Relaxed structures from a DFT study of CO adsorbed on GaAs(110), with one OH on each top Ga and one H on each top As

They can include metastable forms and reference structures, such as a clean host or a free molecule. Learned potentials proposed many of the starting structures, and made any amorphous part.

A slab (As30CGa30H24O13), relaxed in r2SCAN+rVV10 with the first 42 atoms held:
98
Lattice="11.9803 0 0 0 11.2952 0 0 0 29" pbc="T T F"
H 0.693 4.458 5.005
H 4.683 4.457 5.003
H 8.671 4.458 5
H 0.688 10.106 5.002
H 4.677 10.106 5
H 8.676 10.107 5.001
O 3.862 4.509 5.504
O 7.853 4.507 5.505
O 11.853 4.505 5.507
O 3.858 10.156 5.505
O 7.857 10.155 5.505
O 11.848 10.156 5.504
H 2.028 2.266 5.864
H 6.022 2.264 5.863
H 10.014 2.266 5.864
H 2.027 7.912 5.863
H 6.022 7.912 5.863
H 10.016 7.911 5.863
Ga 0.007 5.607 6.942
Ga 4 5.609 6.94
Ga 7.993 5.608 6.941
Ga 0.006 11.257 6.94
Ga 3.999 11.257 6.94
Ga 7.994 11.256 6.94
As 2.003 1.36 7.065
As 5.997 1.359 7.064
As 9.991 1.36 7.066
As 2.004 7.007 7.065
As 5.997 7.007 7.065
As 9.991 7.006 7.065
Ga 1.995 2.848 9.015
Ga 5.989 2.847 9.014
Ga 9.982 2.848 9.015
As 0 4.254 8.992
As 3.993 4.253 8.988
As 7.986 4.253 8.988
Ga 1.995 8.495 9.015
Ga 5.989 8.495 9.014
Ga 9.983 8.493 9.014
As -0.001 9.901 8.988
As 3.993 9.901 8.988
As 7.987 9.9 8.988
Ga 3.987 0.001 10.993
Ga 7.989 0.008 10.987
As 1.995 1.417 10.993
As 5.987 1.415 10.993
As 9.987 1.415 10.992
Ga 3.992 5.649 10.993
Ga 7.986 5.649 10.994
Ga 11.979 5.653 10.992
As 1.997 7.064 10.998
As 5.989 7.065 10.99
As 9.982 7.065 10.994
Ga 0.003 11.29 10.998
Ga 5.991 8.52 12.95
Ga 1.995 2.849 12.971
Ga 5.988 2.846 12.973
Ga 9.981 2.844 12.971
As 11.976 4.249 12.988
As 3.994 4.254 12.998
As 7.986 4.253 13
Ga 1.998 8.47 12.997
Ga 9.979 8.495 12.975
As 0.005 9.89 13.006
As 3.982 9.902 13
As 7.992 9.912 12.99
As 2.002 1.368 14.923
As 5.995 1.357 14.922
As 9.992 1.357 14.922
As 6.001 7.047 14.891
As 9.99 7.003 14.921
Ga 4.039 5.61 15.046
Ga 7.973 5.629 15.037
Ga 11.969 5.573 15.047
As 2.004 6.964 14.953
Ga 0.01 11.256 15.047
Ga 3.994 11.26 15.048
Ga 7.992 11.257 15.044
H 2.009 2.277 16.122
H 6.015 2.261 16.124
H 10.029 2.266 16.121
H 2.022 7.88 16.148
H 6.027 7.941 16.101
H 10.014 7.907 16.124
O 11.778 4.408 16.419
O 4.11 4.52 16.497
O 7.732 4.564 16.489
O 3.841 10.162 16.485
O 7.857 10.152 16.477
O 11.873 10.161 16.489
H 5.007 4.489 16.854
H 8.552 4.391 16.963
H 0.722 10.114 16.975
H 4.661 10.095 16.984
H 8.68 10.095 16.973
H 0.479 4.513 17.095
C 2.134 4.761 18.584
O 2.884 4.83 19.419

A slab (As30CGa30H24O13), relaxed in r2SCAN+rVV10 with the first 42 atoms held:
98
Lattice="11.9803 0 0 0 11.2952 0 0 0 29" pbc="T T F"
H 0.693 4.458 5.005
H 4.683 4.457 5.003
H 8.671 4.458 5
H 0.688 10.106 5.002
H 4.677 10.106 5
H 8.676 10.107 5.001
O 3.862 4.509 5.504
O 7.853 4.507 5.505
O 11.853 4.505 5.507
O 3.858 10.156 5.505
O 7.857 10.155 5.505
O 11.848 10.156 5.504
H 2.028 2.266 5.864
H 6.022 2.264 5.863
H 10.014 2.266 5.864
H 2.027 7.912 5.863
H 6.022 7.912 5.863
H 10.016 7.911 5.863
Ga 0.007 5.607 6.942
Ga 4 5.609 6.94
Ga 7.993 5.608 6.941
Ga 0.006 11.257 6.94
Ga 3.999 11.257 6.94
Ga 7.994 11.256 6.94
As 2.003 1.36 7.065
As 5.997 1.359 7.064
As 9.991 1.36 7.066
As 2.004 7.007 7.065
As 5.997 7.007 7.065
As 9.991 7.006 7.065
Ga 1.995 2.848 9.015
Ga 5.989 2.847 9.014
Ga 9.982 2.848 9.015
As 0 4.254 8.992
As 3.993 4.253 8.988
As 7.986 4.253 8.988
Ga 1.995 8.495 9.015
Ga 5.989 8.495 9.014
Ga 9.983 8.493 9.014
As -0.001 9.901 8.988
As 3.993 9.901 8.988
As 7.987 9.9 8.988
Ga 3.996 0.009 10.987
Ga 11.973 0.003 10.992
As 1.994 1.415 10.995
As 5.995 1.415 10.991
As 9.98 1.418 10.993
Ga 0 5.65 10.996
Ga 3.992 5.648 10.994
Ga 7.984 5.653 10.988
As 1.996 7.066 10.99
As 5.987 7.065 10.994
As 9.984 7.063 10.998
Ga 7.99 11.288 10.999
Ga 1.997 8.526 12.946
Ga 1.993 2.843 12.978
Ga 5.986 2.845 12.97
Ga 9.983 2.851 12.97
As 7.983 4.249 12.984
As 0.002 4.255 13.001
As 3.991 4.253 13.001
Ga 5.985 8.491 12.978
Ga 9.985 8.47 12.996
As 4 9.913 12.989
As 7.991 9.887 13.007
As 11.967 9.903 12.998
As 2.002 1.351 14.929
As 5.999 1.359 14.919
As 9.988 1.368 14.918
As 5.997 6.998 14.926
As 2.009 7.058 14.887
Ga 0.055 5.614 15.05
Ga 3.973 5.631 15.036
Ga 7.984 5.573 15.038
As 9.997 6.964 14.955
Ga 4.002 11.255 15.046
Ga 7.997 11.257 15.045
Ga 11.979 11.257 15.048
H 2.016 2.255 16.131
H 6.038 2.267 16.119
H 9.988 2.278 16.117
H 6.021 7.905 16.127
H 10.008 7.881 16.149
H 2.036 7.951 16.098
O 7.811 4.371 16.387
O 0.143 4.523 16.496
O 3.693 4.566 16.482
O 3.892 10.144 16.476
O 11.81 10.144 16.472
O 7.875 10.167 16.491
H 1.047 4.48 16.835
H 4.5 4.37 16.969
H 0.623 10.116 17.016
H 4.716 10.108 16.972
H 8.707 10.111 16.971
H 8.377 4.545 17.146
O 9.941 3.971 18.73
C 10.953 3.498 18.893

A slab (As30CGa30H24O13), relaxed in r2SCAN+rVV10 with the first 42 atoms held:
98
Lattice="11.9803 0 0 0 11.2952 0 0 0 29" pbc="T T F"
H 0.693 4.458 5.005
H 4.683 4.457 5.003
H 8.671 4.458 5
H 0.688 10.106 5.002
H 4.677 10.106 5
H 8.676 10.107 5.001
O 3.862 4.509 5.504
O 7.853 4.507 5.505
O 11.853 4.505 5.507
O 3.858 10.156 5.505
O 7.857 10.155 5.505
O 11.848 10.156 5.504
H 2.028 2.266 5.864
H 6.022 2.264 5.863
H 10.014 2.266 5.864
H 2.027 7.912 5.863
H 6.022 7.912 5.863
H 10.016 7.911 5.863
Ga 0.007 5.607 6.942
Ga 4 5.609 6.94
Ga 7.993 5.608 6.941
Ga 0.006 11.257 6.94
Ga 3.999 11.257 6.94
Ga 7.994 11.256 6.94
As 2.003 1.36 7.065
As 5.997 1.359 7.064
As 9.991 1.36 7.066
As 2.004 7.007 7.065
As 5.997 7.007 7.065
As 9.991 7.006 7.065
Ga 1.995 2.848 9.015
Ga 5.989 2.847 9.014
Ga 9.982 2.848 9.015
As 0 4.254 8.992
As 3.993 4.253 8.988
As 7.986 4.253 8.988
Ga 1.995 8.495 9.015
Ga 5.989 8.495 9.014
Ga 9.983 8.493 9.014
As -0.001 9.901 8.988
As 3.993 9.901 8.988
As 7.987 9.9 8.988
Ga 3.993 0.002 10.994
Ga 7.985 0.004 10.988
Ga 11.979 0.002 10.993
As 1.996 1.417 10.991
As 5.989 1.417 10.993
As 9.983 1.416 10.997
Ga 7.99 5.643 10.998
Ga 11.974 5.65 10.997
Ga 3.995 5.655 10.987
As 1.994 7.063 10.995
As 5.994 7.062 10.991
As 9.982 7.065 10.994
Ga 5.987 2.847 12.973
Ga 9.985 2.824 12.995
Ga 1.998 2.872 12.952
As 7.993 4.242 13.005
As 3.999 4.264 12.99
As 11.97 4.254 13.002
Ga 1.995 8.493 12.975
Ga 5.987 8.492 12.969
Ga 9.982 8.496 12.973
As 0.001 9.901 12.999
As 3.993 9.901 13
As 7.984 9.896 12.985
As 2.008 1.397 14.894
As 5.998 1.356 14.919
As 2.003 7.003 14.924
As 5.999 7.006 14.92
As 9.988 7.015 14.925
As 9.992 1.317 14.95
Ga 4.001 5.609 15.044
Ga 7.996 5.609 15.045
Ga 7.977 11.22 15.042
Ga 0.045 11.257 15.047
Ga 3.983 11.276 15.038
Ga 0 5.612 15.051
H 10.007 2.235 16.144
H 2.036 2.291 16.104
H 6.024 2.26 16.122
H 2.025 7.907 16.126
H 6.036 7.915 16.119
H 9.993 7.925 16.124
O 7.8 10.046 16.409
O 3.873 4.506 16.479
O 7.871 4.511 16.485
O 11.828 4.513 16.487
O 0.109 10.167 16.498
O 3.75 10.212 16.492
H 1.003 10.134 16.86
H 0.667 4.447 16.987
H 4.7 4.448 16.968
H 8.697 4.469 16.98
H 4.575 10.035 16.955
H 8.451 10.196 17.106
C 10.105 10.729 18.547
O 10.864 10.984 19.338

A slab (As30CGa30H24O13), relaxed in r2SCAN+rVV10 with the first 42 atoms held:
98
Lattice="11.9803 0 0 0 11.2952 0 0 0 29" pbc="T T F"
H 0.693 4.458 5.005
H 4.683 4.457 5.003
H 8.671 4.458 5
H 0.688 10.106 5.002
H 4.677 10.106 5
H 8.676 10.107 5.001
O 3.862 4.509 5.504
O 7.853 4.507 5.505
O 11.853 4.505 5.507
O 3.858 10.156 5.505
O 7.857 10.155 5.505
O 11.848 10.156 5.504
H 2.028 2.266 5.864
H 6.022 2.264 5.863
H 10.014 2.266 5.864
H 2.027 7.912 5.863
H 6.022 7.912 5.863
H 10.016 7.911 5.863
Ga 0.007 5.607 6.942
Ga 4 5.609 6.94
Ga 7.993 5.608 6.941
Ga 0.006 11.257 6.94
Ga 3.999 11.257 6.94
Ga 7.994 11.256 6.94
As 2.003 1.36 7.065
As 5.997 1.359 7.064
As 9.991 1.36 7.066
As 2.004 7.007 7.065
As 5.997 7.007 7.065
As 9.991 7.006 7.065
Ga 1.995 2.848 9.015
Ga 5.989 2.847 9.014
Ga 9.982 2.848 9.015
As 0 4.254 8.992
As 3.993 4.253 8.988
As 7.986 4.253 8.988
Ga 1.995 8.495 9.015
Ga 5.989 8.495 9.014
Ga 9.983 8.493 9.014
As -0.001 9.901 8.988
As 3.993 9.901 8.988
As 7.987 9.9 8.988
Ga 3.994 0.008 10.988
Ga 11.975 0.003 10.993
As 1.994 1.417 10.995
As 5.993 1.415 10.992
As 9.982 1.418 10.993
Ga 3.992 5.648 10.995
Ga 0 5.65 10.995
Ga 7.984 5.652 10.99
As 1.997 7.066 10.992
As 5.988 7.065 10.994
As 9.983 7.062 10.994
Ga 7.989 11.291 10.997
Ga 1.994 2.844 12.978
Ga 5.985 2.842 12.972
Ga 9.983 2.848 12.972
As 7.983 4.247 12.987
As 0.001 4.254 13
As 3.991 4.253 13.002
Ga 1.997 8.519 12.954
Ga 5.987 8.494 12.975
Ga 9.986 8.476 12.985
As 3.999 9.911 12.991
As 7.992 9.891 13.003
As 11.971 9.904 12.999
As 2.001 1.353 14.928
As 6 1.354 14.921
As 9.989 1.371 14.924
As 2.009 7.046 14.897
As 6 7.003 14.924
As 9.996 6.976 14.938
Ga 0.046 5.61 15.046
Ga 3.982 5.628 15.04
Ga 7.988 5.578 15.035
Ga 3.999 11.255 15.046
Ga 8.002 11.256 15.045
Ga 11.976 11.259 15.05
H 2.021 2.26 16.128
H 6.036 2.262 16.121
H 9.99 2.283 16.121
H 2.033 7.938 16.108
H 6.025 7.91 16.125
H 10.004 7.903 16.124
O 7.845 4.383 16.395
O 0.094 4.509 16.488
O 3.742 4.56 16.49
O 3.873 10.145 16.476
O 7.889 10.155 16.484
O 11.804 10.154 16.48
H 0.974 4.505 16.883
H 4.562 4.377 16.958
H 0.637 10.076 16.989
H 4.693 10.1 16.977
H 8.717 10.12 16.974
H 8.347 4.64 17.174
O 9.915 5.793 18.51
C 10.978 6.152 18.63

A slab (As30CGa30H24O13), relaxed in r2SCAN+rVV10 with the first 42 atoms held:
98
Lattice="11.9803 0 0 0 11.2952 0 0 0 29" pbc="T T F"
H 0.693 4.458 5.005
H 4.683 4.457 5.003
H 8.671 4.458 5
H 0.688 10.106 5.002
H 4.677 10.106 5
H 8.676 10.107 5.001
O 3.862 4.509 5.504
O 7.853 4.507 5.505
O 11.853 4.505 5.507
O 3.858 10.156 5.505
O 7.857 10.155 5.505
O 11.848 10.156 5.504
H 2.028 2.266 5.864
H 6.022 2.264 5.863
H 10.014 2.266 5.864
H 2.027 7.912 5.863
H 6.022 7.912 5.863
H 10.016 7.911 5.863
Ga 0.007 5.607 6.942
Ga 4 5.609 6.94
Ga 7.993 5.608 6.941
Ga 0.006 11.257 6.94
Ga 3.999 11.257 6.94
Ga 7.994 11.256 6.94
As 2.003 1.36 7.065
As 5.997 1.359 7.064
As 9.991 1.36 7.066
As 2.004 7.007 7.065
As 5.997 7.007 7.065
As 9.991 7.006 7.065
Ga 1.995 2.848 9.015
Ga 5.989 2.847 9.014
Ga 9.982 2.848 9.015
As 0 4.254 8.992
As 3.993 4.253 8.988
As 7.986 4.253 8.988
Ga 1.995 8.495 9.015
Ga 5.989 8.495 9.014
Ga 9.983 8.493 9.014
As -0.001 9.901 8.988
As 3.993 9.901 8.988
As 7.987 9.9 8.988
As 1.995 1.413 10.998
As 5.989 1.413 10.991
As 9.984 1.411 10.985
Ga 3.989 5.643 11
Ga 0.005 5.656 10.992
Ga 7.984 5.664 10.981
As 2.001 7.07 10.995
As 5.983 7.068 10.995
As 9.986 7.068 10.994
Ga 0 11.293 10.994
Ga 3.992 11.294 11.002
Ga 7.986 11.293 10.995
Ga 9.986 2.867 12.939
Ga 1.986 2.822 12.994
Ga 5.996 2.856 12.958
As 3.982 4.239 13.005
As 0.006 4.255 12.988
As 7.987 4.259 12.968
Ga 1.984 8.495 12.979
Ga 6.001 8.493 12.98
Ga 9.98 8.492 12.979
As 3.995 9.893 13.021
As 7.991 9.908 13.007
As 11.974 9.903 13.002
As 1.979 1.317 14.944
As 6.011 1.375 14.9
As 9.988 1.412 14.888
As 1.986 7.001 14.921
As 6 6.981 14.91
As 9.979 6.996 14.926
Ga 3.988 5.604 15.047
Ga 7.995 5.582 15.025
Ga 11.974 5.597 15.041
Ga 4.018 11.283 15.039
Ga 11.924 11.24 15.066
Ga 8.021 11.283 15.052
H 2.021 2.229 16.141
H 6.008 2.278 16.104
H 10.009 2.313 16.092
H 1.952 7.91 16.12
H 6.025 7.864 16.128
H 9.962 7.895 16.131
O 7.832 4.463 16.446
O 3.843 4.541 16.511
O 11.869 4.488 16.472
O 11.768 10.116 16.473
O 8.244 10.229 16.503
C 4.26 10.234 16.75
H 10.871 10.152 16.831
H 7.389 10.05 16.92
H 0.718 4.442 16.959
H 4.688 4.423 16.957
H 8.621 4.441 16.995
O 5.331 9.913 17.224
O 3.101 9.936 17.369
H 3.314 9.466 18.196

A slab (As30CGa30H24O13), relaxed in r2SCAN+rVV10 with the first 42 atoms held:
98
Lattice="11.9803 0 0 0 11.2952 0 0 0 29" pbc="T T F"
H 0.693 4.458 5.005
H 4.683 4.457 5.003
H 8.671 4.458 5
H 0.688 10.106 5.002
H 4.677 10.106 5
H 8.676 10.107 5.001
O 3.862 4.509 5.504
O 7.853 4.507 5.505
O 11.853 4.505 5.507
O 3.858 10.156 5.505
O 7.857 10.155 5.505
O 11.848 10.156 5.504
H 2.028 2.266 5.864
H 6.022 2.264 5.863
H 10.014 2.266 5.864
H 2.027 7.912 5.863
H 6.022 7.912 5.863
H 10.016 7.911 5.863
Ga 0.007 5.607 6.942
Ga 4 5.609 6.94
Ga 7.993 5.608 6.941
Ga 0.006 11.257 6.94
Ga 3.999 11.257 6.94
Ga 7.994 11.256 6.94
As 2.003 1.36 7.065
As 5.997 1.359 7.064
As 9.991 1.36 7.066
As 2.004 7.007 7.065
As 5.997 7.007 7.065
As 9.991 7.006 7.065
Ga 1.995 2.848 9.015
Ga 5.989 2.847 9.014
Ga 9.982 2.848 9.015
As 0 4.254 8.992
As 3.993 4.253 8.988
As 7.986 4.253 8.988
Ga 1.995 8.495 9.015
Ga 5.989 8.495 9.014
Ga 9.983 8.493 9.014
As -0.001 9.901 8.988
As 3.993 9.901 8.988
As 7.987 9.9 8.988
Ga 3.996 0.005 10.99
Ga 11.975 0.011 10.983
As 1.997 1.415 10.995
As 5.994 1.418 10.989
As 9.979 1.421 10.999
Ga -0.001 5.639 11.004
Ga 3.985 5.656 10.989
Ga 7.991 5.654 10.987
As 1.99 7.066 10.991
As 5.99 7.062 10.996
As 9.987 7.062 10.993
Ga 7.989 11.29 11.001
Ga 5.986 2.876 12.945
Ga 1.99 2.819 12.995
Ga 9.982 2.828 12.999
As 0 4.239 13.012
As 3.975 4.251 12.988
As 7.996 4.255 12.987
Ga 2.001 8.515 12.955
Ga 5.986 8.491 12.978
Ga 9.99 8.487 12.976
As 4 9.909 12.992
As 7.989 9.895 13.015
As 11.976 9.901 12.973
As 2.009 1.314 14.947
As 5.98 1.419 14.885
As 2.008 7.048 14.904
As 5.979 7.001 14.933
As 10.019 7 14.928
As 9.981 1.33 14.952
Ga 3.972 5.603 15.02
Ga 7.998 5.66 14.99
Ga 0.001 11.214 15.029
Ga 0.044 5.606 15.055
Ga 4.041 11.249 15.054
Ga 7.932 11.28 15.054
H 2.013 2.228 16.142
H 5.972 2.318 16.089
H 10.014 2.251 16.142
H 6.021 7.903 16.134
H 10.018 7.898 16.133
H 2.017 7.953 16.105
O 8.049 4.329 16.346
O 3.82 4.426 16.402
O 11.89 9.975 16.355
O 0.049 4.506 16.493
O 4.141 10.152 16.487
O 7.522 10.263 16.502
H 5.051 10.122 16.813
H 0.935 4.437 16.865
H 8.253 9.757 16.872
H 4.143 4.782 17.235
H 0.372 10.234 17.157
C 8.076 4.926 17.508
O 8.018 6.133 17.657
H 8.155 4.228 18.356

A slab (As30Ga30H24O12), relaxed in r2SCAN+rVV10 with the first 42 atoms held:
96
Lattice="11.9803 0 0 0 11.2952 0 0 0 29" pbc="T T F"
H 0.693 4.458 5.005
H 4.683 4.457 5.003
H 8.671 4.458 5
H 0.688 10.106 5.002
H 4.677 10.106 5
H 8.676 10.107 5.001
O 3.862 4.509 5.504
O 7.853 4.507 5.505
O 11.853 4.505 5.507
O 3.858 10.156 5.505
O 7.857 10.155 5.505
O 11.848 10.156 5.504
H 2.028 2.266 5.864
H 6.022 2.264 5.863
H 10.014 2.266 5.864
H 2.027 7.912 5.863
H 6.022 7.912 5.863
H 10.016 7.911 5.863
Ga 0.007 5.607 6.942
Ga 4 5.609 6.94
Ga 7.993 5.608 6.941
Ga 0.006 11.257 6.94
Ga 3.999 11.257 6.94
Ga 7.994 11.256 6.94
As 2.003 1.36 7.065
As 5.997 1.359 7.064
As 9.991 1.36 7.066
As 2.004 7.007 7.065
As 5.997 7.007 7.065
As 9.991 7.006 7.065
Ga 1.995 2.848 9.015
Ga 5.989 2.847 9.014
Ga 9.982 2.848 9.015
As 0 4.254 8.992
As 3.993 4.253 8.988
As 7.986 4.253 8.988
Ga 1.995 8.495 9.015
Ga 5.989 8.495 9.014
Ga 9.983 8.493 9.014
As -0.001 9.901 8.988
As 3.993 9.901 8.988
As 7.987 9.9 8.988
Ga -0.001 0.002 10.992
Ga 3.993 0.003 10.992
Ga 7.987 0.002 10.992
As 1.996 1.416 10.994
As 5.99 1.416 10.993
As 9.983 1.417 10.993
Ga 0.001 5.65 10.996
Ga 3.992 5.648 10.994
Ga 7.986 5.65 10.992
As 1.997 7.064 10.994
As 5.989 7.064 10.993
As 9.984 7.063 10.994
Ga 1.996 2.843 12.976
Ga 5.99 2.847 12.972
Ga 9.982 2.85 12.97
As 0.002 4.252 12.999
As 3.993 4.251 12.999
As 7.986 4.255 12.997
Ga 1.996 8.497 12.971
Ga 5.989 8.495 12.971
Ga 9.982 8.494 12.973
As 3.994 9.902 12.997
As 7.987 9.9 12.996
As 11.979 9.901 12.997
As 2.006 1.352 14.927
As 6.001 1.36 14.921
As 9.991 1.364 14.918
As 2.005 7.01 14.92
As 5.997 7.008 14.92
As 9.992 7.005 14.923
Ga 0.01 5.609 15.046
Ga 4 5.61 15.045
Ga 7.992 5.609 15.045
Ga 0.002 11.256 15.045
Ga 4.006 11.253 15.047
Ga 7.997 11.256 15.043
H 2.029 2.258 16.128
H 6.026 2.265 16.123
H 10.013 2.266 16.122
H 2.03 7.914 16.122
H 6.02 7.914 16.122
H 10.016 7.911 16.124
O 3.858 4.509 16.48
O 7.849 4.506 16.48
O 11.866 4.508 16.483
O 3.891 10.147 16.48
O 7.872 10.153 16.479
O 11.819 10.151 16.476
H 0.711 4.46 16.978
H 4.679 4.455 16.982
H 8.665 4.458 16.988
H 0.645 10.103 16.999
H 4.713 10.113 16.981
H 8.7 10.102 16.969
